According to LDA, Na2TlPSe4 [I-42m] (P = 6 GPa) has a calculated band gap of 1.49 eV.
According to PBEsol, LuYRu2Si2 [P4mm] (remark: without LO-TO splitting) has a top optical phonon of 359 cm-1.
In experiments on BeTe (zinc blende, F-43m) at ambient pressure, the band gap is 2.8 eV (300 K, indirect, optical reflection). At the DD-r2SCANH level, wurtzite BeTe [P63mc] (at 1 GPa) shows a calculated band gap of 3.19 eV.
According to PBEsol, Ta3CN2 [Amm2] has a density of states within about 0.2 eV of the Fermi level of 0.222 states/eV per atom.
At the PBEsol level, Zn4Sn3GeN8 [P1] shows a calculated smallest direct gap of 0.464 eV.
According to PBEsol, LiCuSc2Se4 [I-42m] (+3.6% [100]/[001] shear strain) has a static permittivity of 9.8.
At the PBEsol level, HgZn3S2Se2 [Pm] (under uniaxial strain of +3% in the [100] direction) shows a calculated smallest direct gap of 0.634 eV.
According to SevenNet-l3i5 (machine-learned potential), TaInF6 [Fm-3m] has an elastic constant C11 of 38.96 GPa, an elastic constant C12 of 7.92 GPa and an elastic constant C44 of 0.13 GPa.